First-principles data

The (061) surface of Fe2AlB2 (space group Cmmm) was studied in r2SCAN meta-GGA, where its electron work function equals 4.58 eV.
The (100) surface of Fe$_{4}$N$_{4}$Na (space group No. 87) was studied in r2SCAN meta-GGA, where its electron work function equals 4.73 eV.